First-principles data

germanium difluoride (GeF₂) in P4₁2₁2 | PBEsol (remark: without LO-TO splitting) | highest optical phonon frequency at Γ 494 cm⁻¹